Calculated properties

Compound  Symmetry  System  Functional  Remark  Result
clean AlN(101̄0)  -  N atom (in C6H18N3Ti; bonded to 2 C and Ti, and to Al of the surface; one of 2 alike) of the adsorbed product of the step Ti(NMe2)4 → Ti(NMe2)3* + NMe2*, surface concentration Γ = 1.08 nm⁻²  PBEsol ΔSCF on r²SCAN+rVV10 geometries  its lab check passed, but had no case like this; the product may have lower forms  binding energy Eb of the nitrogen 1s level with respect to the vacuum level of the surface without adsorbates (calibrated to one measured line) 403.63 eV; nitrogen 1s core-electron binding energy shift (ΔCEBE) from the same level in the substrate 2.28 eV
the reaction AlF2I* → AlFI* + F* on Al-terminated D023-ZrAl3(110)  -  -  harmonic transition-state theory on RPBE//rev-vdW-DF2  -  base-10 logarithm of the forward reaction rate constant in s⁻¹ at 200 °C 8.4; base-10 logarithm of the forward reaction rate constant in s⁻¹ at 300 °C 9.2; base-10 logarithm of the forward reaction rate constant in s⁻¹ at 400 °C 9.8; log10 of the reverse rate constant in s⁻¹ at 300 °C, per site at unit coverages 10.7; log10 of the reactive uptake coefficient per gas-surface collision at T = 300 °C 0.0
amorphous In-Ga-O with In:Ga = 1:5  -  O atom (neighbours Ga at 1.87 Å (which has 4 O), Ga at 1.89 Å (4 O), In at 2.11 Å (5 O); 2.23 Å from the defect) at an O vacancy (charge 0; the missing O was bonded to 3 Ga; nearest metals Ga at 1.5 Å, Ga at 1.6 Å, Ga at 2.3 Å, In at 3.1 Å and Ga at 3.4 Å), 1 eV broadening, energies calibrated against the measured ZnO peak  r²SCAN with half a core hole  such values missed their lab check; a learned potential made the glass  O K-edge XANES onset energy at σ = 0.25 Mb 532.11 eV; O K-edge XAS intensity-weighted average energy (IWAE, 528–548 eV) 539.10 eV; O K-edge XAS peak position (1st of 3 peaks) 533.2 eV; O K-edge absorption peak energy (2nd of 3 peaks) 536.5 eV; energy of the 3rd of 3 peaks in the O K-edge XAS spectrum 542.8 eV
gaseous WCl4(OiPr)2  -  name: tetrachlorodiisopropoxotungsten  binary-encounter-Bethe (BEB) theory on Hartree-Fock orbitals with an ωB97M-V threshold  not checked against measurements  total electron-impact ionization cross section Q_ion(12 eV) 0.247 Å²; total electron-impact ionization cross section Q_ion(15 eV) 2.76 Å²; total electron-impact ionization cross section Q_ion(20 eV) 10.1 Å²; total electron-impact ionization cross section Q_ion(30 eV) 21.2 Å²; total electron-impact ionization cross section Q_ion(50 eV) 31.0 Å²; total electron-impact ionization cross section Q_ion(70 eV) 33.4 Å²
clean TiN(100) surface  -  ordered monolayer of the alkyne C20H38 (R-C≡CH → RCC* + ½ H2, R = octadecyl), 3.74 molecules/nm², 1 per cell  rev-vdW-DF2  this kind of calculation missed its lab check  monolayer thickness d between the uppermost atoms of the uncoated substrate and of the molecules, neglecting H 17.6 Å
the second intermediate in the aqueous cleavage of the Si-Si bond of Si(SiH3)2F-SiH3 (a cluster model of silicon) by water (helped by H3PO4)  -  3 further explicit waters, etchant at 1 mol/L, associative path; at this point: with the bond broken and a new group on the center  ωB97M-V/SMD//B3LYP-D4  -  intrinsic atomic orbital partial charge on the central silicon atom 1.07 e; leaving Si atom charge (IAO) -0.19 e; WBI(Si–O, new bond) 0.78
gaseous Mo(PhEt)2  -  name: bis(ethylbenzene)molybdenum  G0W0@ωB97X-D3(BJ)//ωB97X-D3(BJ)  not checked against measurements  ionisation energy of occupied level 19, counted from the highest, degenerate levels grouped 19.4 eV; ionisation energy of occupied level 20, counted from the highest, degenerate levels grouped 20.5 eV; ionisation energy of occupied level 21, counted from the highest, degenerate levels grouped 23.0 eV; ionisation energy of occupied level 22, counted from the highest, degenerate levels grouped 23.4 eV; ionisation energy of occupied level 23, counted from the highest, degenerate levels grouped 24.5 eV; ionisation energy of occupied level 24, counted from the highest, degenerate levels grouped 26.1 eV
Ru(0001) with no preadsorbed species  -  band of the antisymmetric Ru-C stretch of C bonded to two C and four Ru (mixed with the antisymmetric Ru-C stretch of CH bonded to two C and two Ru; one mode per cell) at the reacting site after the step RuCp2 → C10H9Ru* + H* (RuCp2 dissociates at a C-H bond of a ring), slab model with a cell area of 1.0 nm²  rev-vdW-DF2  such values missed their lab check in r2SCAN+rVV10; the product may have lower forms  band position (harmonic approximation) 456 1/cm
amorphous indium gallium zinc oxide with an atomic ratio of In:Ga:Zn = 5:1:3  -  O atom (bonded to 3 In and 1 Zn; 3.43 Å from the defect) at an O vacancy with one H 2.5 Å away (charge -1; as H on metal; the missing O was bonded to 3 In and 1 Zn; the metals nearest to the vacant site are In at 1.6 Å, In at 1.8 Å, Zn at 2.7 Å, In at 2.7 Å and In at 3.3 Å)  DFT (r2SCAN)  such values missed their lab check; a learned potential made the glass; metals trap two of the electrons, and in HSE06 such forms are almost never as stable as charge +1  ¹⁷O C_Q 2.31 MHz; EFG asymmetry parameter η 0.74
surface reaction Al(C₂H₅)₃(a) → Al(C₂H₅)₂(a) + C₂H₅(a) on Al-terminated θ-CuAl₂(001) in the presence of preadsorbed I (6.2 atoms nm⁻²)  -  periodic surface cell of 1.46 square nanometres  RPBE//rev-vdW-DF2  the reactant is unbound in this method, so this means little  forward activation barrier from the adsorbed reactant 1.90 eV
rhombohedral ordered PbZr₀.₅Ti₀.₅O₃  R3m  Se_O, Wyckoff position 9b, coordinated by 1 Ti and 1 Zr at 2.05 Å on average, elemental reservoirs  hybrid DFT (HSE06)  a lower state may be missing; an unsure finite-size correction; not checked against measurements  formation energy (charge +6, Fermi level at VBM) -3.74 eV
monoclinic indium gallium zinc oxide (InGaZnO₄)  P2/m  Os_Ga, Ga and Zn ordered in rows, charge 0, spin 3/2, about Cs symmetry, nucleus: Zn with 4 O at 1.96 to 2.01 Å, 3.54 Å from the atom with the most spin, mean of 2 alike  r²SCAN on HSE06 geometries  -  ∫(ρ↑ − ρ↓) dV over the atom's Voronoi cell 0.010 electrons
protolytic elimination of HF from Rh(OH)₂F₄ + H₂O to form Rh(OH)₃F₃ in the gas phase  -  -  PW6B95-D3(BJ)//ωB97X-D3(BJ)  the same calculation in ωB97M-V missed its lab check on activation energies  activation enthalpy ΔH‡ at 298 K (quartet pathway, relative to isolated reactants) 44.4 kJ mol⁻¹
amorphous In-Ga-Zn oxide (In:Ga:Zn = 10:1:1)  -  O atom (bonded to 3 In and 1 Ga; 2.62 Å from the defect) at an O vacancy holding two H (charge 0; as two H on metals; the missing O was bonded to 3 In and 1 Ga; nearest metals Ga at 1.8 Å, In at 2.3 Å, In at 2.4 Å, In at 2.5 Å and In at 3.6 Å)  LAK on r²SCAN geometries  such values missed their lab check; a learned potential made the glass; includes a lasting rearrangement of the glass  ¹⁷O C_Q -1.41 MHz
aqueous germanium–germanium bond oxidation in the Ge(GeH₃)(OH)F–GeH₃ cluster model of Ge with HO₂⁻ as the oxidant  -  stepwise oxidation mechanism, 3 additional explicit waters, etchant concentration 1 mol/L  PBE0-D3(BJ)/SMD//B3LYP-D4  this method missed its lab check; the change with temperature is unreliable; ωB97M-V's barriers for Ge and SiGe are far above those from measured etch rates  log10 of the per-bond transition state theory rate in s⁻¹ at 80 °C in 1 M etchant 4.5
the reaction SiHC(CH3)(NCH3)2* → Me-amd* + SiH* on Ni/Si-terminated NiSi(010) (axes b < a < c)  -  Me-amd: N,N'-dimethylacetamidinate  rev-vdW-DF2  this method missed its lab check  forward activation barrier from the adsorbed reactant 0.33 eV